DFT results

Q: What does PET-OMAD-S (machine-learned potential) give for cubic Zn2Na (space group Fd-3m, No. 227) (remark: without LO-TO splitting)?
A: The top zone-centre optical mode is 212 1/cm.

Task: estimate the PBEsol result for cubic perovskite CsCdBr3 (space group Pm-3m) (remark: without LO-TO splitting).
Answer: top zone-centre optical mode 155 1/cm